Computed values

Calculations on Sc₂VO₄(AsO₄) (No. 119) with DFT-HSE06 yield a calculated smallest direct gap of 4.77 eV and a calculated energy gap including spin-orbit interaction of 4.77 eV.

With DFT-r2SCAN, we obtain for CaZnSi₂ (No. 63) a real part of the dielectric function at 633 nm of 1.9 and an ε″(633 nm) of 18.

With DFT-r2SCAN, we obtain for Ta₂Rh₃Pt₃ (No. 47) a modulus of elasticity in shear of 141 GPa, a modulus of elasticity of 363 GPa, a Poisson's ratio of 0.29, a mass density of 17.4 g/cm^3, a bulk modulus −V(∂P/∂V) of 289 GPa and a universal elastic anisotropy index of 0.26.

With DFT-r2SCAN, we obtain for BaMnPoO₆ (No. 149) an absolute value of eQV_zz/h at the oxygen nucleus of 6.05 MHz and a max. NQR freq. (O) of 1.64 MHz.

Calculations on Rb₂CuICl₃ (No. 41) with DFT-HSE06 yield a calculated smallest direct gap of 2.34 eV and a calculated energy gap including spin-orbit interaction of 2.31 eV.

Calculations on Y₄C₂PH (No. 63) with DFT-HSE06 yield a calculated smallest direct gap of 0.25 eV, a calculated energy gap including spin-orbit interaction of 0.25 eV and a calculated minimum vertical band gap in the presence of SOC of 0.25 eV.

Calculations on ScZr₂Fe₉ (No. 166) with DFT-r2SCAN yield a ρ × λ (worst axis) of 30.8 ×10⁻¹⁶ Ω m² and a spin polarisation of the current of 14 %.

With r2SCAN+rVV10, we obtain for K₂EuSiSe₅ (No. 14) an energy offset ΔE to the next same-spin valence band of 0.00 eV and a magnitude of the VBM offset between spin channels of 1.97 eV.